trigonal Cd₂Cl₉K₃Sr (space group P-3m1) was studied in r2SCAN+rVV10, where its computed Eg^dir equals 3.91 eV.
Na2InCl5 (space group Cmcm) was studied in hybrid DFT (HSE06), where its computed Eg^dir equals 4.35 eV and its computed E_gap with SO coupling equals 4.24 eV.
rhombohedral AgSScSe (space group R3m) was studied in DFT (r2SCAN), where its computed Eg^dir equals 2.04 eV.
Within hybrid DFT (HSE06), triclinic F₄FeSn (space group P-1) is found to have a computed Eg^dir of 3.02 eV and a computed E_gap with SO coupling of 3.00 eV.